DFT results

Calculations on the (001) surface of CoCu2Al8 in C2/m (14.9 Å film) with r2SCAN meta-GGA yield a surface energy γ of 1.23 J/m2.